Q: What does r²SCAN+rVV10 on r²SCAN geometries give for an interstitial Ca atom in amorphous hydrogenated silicon nitride, a-SiN:H, containing 20 at.% H (q = 0, ensemble mean over amorphous models, lowest-energy site in each) (remark: not checked against measurements; the glass is a bond-switching model; the guest binds to a flaw of the glass in some cells)?
A: The heat of solution relative to bulk Ca is -2.57 eV and the solution energy with a gas-phase Ca atom as reference is -4.81 eV.

Q: What does HSE06 on r²SCAN geometries give for an Mo atom dissolved interstitially in amorphous Si$_4$O$_5$N$_2$ (q = +2, E$_F$ = E$_g$/2 above the VBM, average of the lowest-energy sites of all cells) (remark: not checked against measurements; a learned potential made the glass)?
A: The solution energy with a gas-phase Mo atom as reference is -1.13 eV.

Task: estimate the r²SCAN+rVV10 on rescaled r²SCAN geometries result for the V_Si–O complex in TiSi$_2$ [Cmcm] (most stable of the nonequivalent Si vacancy sites, O with 1 Si and 2 Ti neighbors, including vacancy formation, O uptake from H$_2$O with H$_2$ evolution, Si chemical potential set by pure Si) (remark: not checked against measurements).
Answer: solution energy E$_{sol}$ excluding zero-point energy 1.32 eV and energy of solution corrected for zero-point vibrations using r2SCAN frequencies 1.09 eV

Q: What does r²SCAN on r²SCAN+rVV10 geometries give for one CO2 molecule in methyl-terminated OSG (SiCOH) with Me/Si ≈ 0.67 (Si$_{27}$C$_{18}$O$_{45}$H$_{54}$ cell) (most favorable site in one cell, center to nearest glass atom 2.6 Å before insertion, shortest contact after insertion 2.51 Å for O–H) (remark: not checked against measurements; the glass is a bond-switching model)?
A: The dissolution energy (referenced to the free gas, negative if favorable) is -0.05 eV.

Q: What does r²SCAN+rVV10 give for one NH3 molecule in H-containing amorphous SiOCN (11 at.% H, simulated as Si$_{40}$O$_{40}$N$_{18}$C$_{10}$H$_{14}$) (most favorable site in one cell, center to nearest glass atom 2.18 Å before insertion, shortest contact after insertion 2.12 Å for N–H) (remark: not checked against measurements; the glass is a bond-switching model)?
A: The dissolution energy (referenced to the free gas, negative if favorable) is -0.65 eV and the ZPE correction to E$_{sol}$ is 0.06 eV.

Q: What does rev-vdW-DF2 on r²SCAN+rVV10 geometries give for one CO molecule in hydrogenated amorphous silicon carbonitride (SiCN:H) with 39% H (modelled as Si36N22C28H54) (at one cell's lowest site, centred 2.4 Å from the nearest atom of the undisturbed glass, closest contact C to H 2.45 Å) (remark: not checked against measurements; the glass is a bond-switching model; for the intact gas, which may also react with the glass)?
A: The dissolution energy (referenced to the free gas, negative if favorable) is -0.13 eV.

Task: estimate the PBEsol on r²SCAN geometries result for an K atom dissolved interstitially in amorphous Ta$_2$O$_5$ (q = +1, E$_F$ = E$_g$/2 above the VBM, average of the lowest-energy sites of all cells) (remark: not checked against measurements; a learned potential made the glass).
Answer: heat of solution relative to bulk K -3.08 eV and solution energy with a gas-phase K atom as reference -4.00 eV

Task: estimate the r²SCAN result for an Ru atom dissolved interstitially in amorphous HfAl$_2$O$_5$ (q = +4, E$_F$ = E$_g$/2 above the VBM, average of the lowest-energy sites of all cells) (remark: not checked against measurements; a learned potential made the glass; the glass settled further in some cells).
Answer: heat of solution relative to bulk Ru 5.34 eV and solution energy with a gas-phase Ru atom as reference -0.93 eV

Task: estimate the PBE0-D3(BJ) on r²SCAN+rVV10 geometries result for one triplet O2 molecule in OSG network (SiCOH) of composition Si$_{32}$C$_{16}$O$_{48}$H$_{32}$ whose bridging units are 25% CH$_2$ (most favorable site in one cell, center to nearest glass atom 2.69 Å before insertion, shortest contact after insertion 2.76 Å for O–H) (remark: not checked against measurements; the glass is a bond-switching model; the search can miss sites where the gas takes an electron or reacts).
Answer: dissolution energy (referenced to the free gas, negative if favorable) -0.19 eV

Q: What does PBEsol on r²SCAN geometries give for Ta on Al's site in NiAl [Pm-3m] (remark: not checked against measurements)?
A: The E$_{sol}$(Ta), μ_Ta = E$_{bulk}$(Ta), μ_Al = E$_{bulk}$(Al) is 1.31 eV.

Task: estimate the HSE06 on r²SCAN geometries result for an Sc atom dissolved interstitially in amorphous SiO$_2$ (q = +1, E$_F$ = E$_g$/2 above the VBM, average of the lowest-energy sites of all cells) (remark: not checked against measurements; a learned potential made the glass).
Answer: solution energy with a gas-phase Sc atom as reference -4.71 eV

Q: What does RPBE on r²SCAN geometries give for an extra Ir atom in amorphous Ru46W28N26 (relaxed from the largest voids, mean over sites) (remark: not checked against measurements; a learned potential made the glass)?
A: The heat of solution relative to bulk Ir is 1.06 eV.

Task: estimate the PBEsol on r²SCAN geometries result for an excess Cu atom dissolved in fluorosilicate glass (SiOF) at 7% F (q = +2, E$_F$ = E$_g$/2 above the VBM, average of the lowest-energy sites of all cells) (remark: not checked against measurements; the glass is a bond-switching model).
Answer: heat of solution relative to bulk Cu 5.45 eV and solution energy with a gas-phase Cu atom as reference 1.37 eV

Q: What does PBEsol on r²SCAN geometries give for Al on Ta's site in TiTaN2 [I41/amd] (an ordered alloy) (remark: not checked against measurements)?
A: The E$_{sol}$(Al), μ_Al = E$_{bulk}$(Al), μ_Ta = E$_{bulk}$(Ta) is 0.17 eV.

Q: What does r²SCAN give for tantalum at the zirconium position in ZrN [Fm$\bar{3}$m] (remark: not checked against measurements)?
A: The E$_{sol}$(Ta), μ_Ta = E$_{bulk}$(Ta), μ_Zr = E$_{bulk}$(Zr) is 1.93 eV.

Task: estimate the DD-PBE0 on r²SCAN geometries result for an Cd atom dissolved interstitially in amorphous SiO$_2$ (q = +1, E$_F$ = E$_g$/2 above the VBM, average of the lowest-energy sites of all cells) (remark: not checked against measurements; a learned potential made the glass).
Answer: solution energy with a gas-phase Cd atom as reference 0.19 eV